Task: estimate the HSE result for NbSiBi (space group P4/nmm, #129).
Answer: bulk modulus 129 GPa

Q: What does GGA-PBEsol give for CaSnTe2 (space group P4/mmm, #123)?
A: The shear modulus (Hill average) is 24.87 GPa, the Young's modulus (Hill average) is 62.96 GPa, the elastic constant C11 is 79.31 GPa, the elastic constant C12 is 44.12 GPa and the elastic constant C13 is 9.89 GPa.

Task: estimate the PET-OMat-S (machine-learned potential) result for CsKPtC2 (space group P3m1, #156).
Answer: highest zone-centre vibration of the computed cell 1800 cm⁻¹

Q: What does HSE give for SnCdS2 (space group R-3m) (on the lattice of SnHgS2) (remark: doubtful: it relaxed to a cell whose proportions differ from the given one's by over 8%)?
A: The density of states within about 0.2 eV of the Fermi level is 0.179 states/eV per atom and the mean Fermi velocity is 4.658 10⁵ m/s.

Task: estimate the GLLB-SC result for ordered In0.5Al0.5Sb (space group R3m, #160).
Answer: calculated band gap 0.96 eV

Task: estimate the GGA-PBEsol result for Rb2TlTaSe4 (space group I-42m, #121) (remark: doubtful).
Answer: hole mass (harmonic mean over directions) 0.965 m_e

Q: What does r²SCAN give for BeZn3Te4 (space group P-43m, #215) (under biaxial strain of +1.5% in the (111) plane)?
A: The static permittivity is 10.3.

Task: estimate the GGA-PBEsol result for MnRe3Ga4Si4 (space group I4mm, #107).
Answer: transverse speed of sound in a polycrystal 3.777 km/s and elastic Debye temperature 525.4 K

Q: What does r²SCAN give for Be2Hg2ZnS5 (space group I-4m2, #119) (ε_[110] = -2.4%, uniaxial)?
A: The lattice constant a is 3.701 Å, the lattice constant c is 28.39 Å, the density is 5.510 g/cm³, the mean distance to the nearest neighbour is 2.278 Å, the shortest distance from Hg to its first shell of neighbours is 2.536 Å and the longest distance from Hg to its first shell of neighbours is 2.538 Å.

Q: What does HSE give for Mg2NiO3 (space group P-3m1)?
A: The largest spin moment on one atom is 1.731 μB.

Task: estimate the GGA-PBEsol result for CoCd3O4 (space group Pmmm, #47).
Answer: largest spin moment on one atom 2.490 μB

Task: estimate the GGA-PBEsol result for Ca4Ir2InGaN2 (space group I4/mmm).
Answer: volume 18.9 Å³/atom